[r²SCAN+rVV10] β-Si₃N₄(0001) (NH₂: 6.0 nm⁻², NH: 6.0 nm⁻²), band of the antisymmetric C-H stretch of CH3 bonded to Si (4 modes per cell) at the reacting site after the step N-H* + SiMe3Cl → N-SiMe2Cl* + CH4, 1.5 nm² cell (remark: not checked against measurements; the product may have lower forms): IR band intensity per simulation cell (electric field along the surface normal) = 8.1 km/mol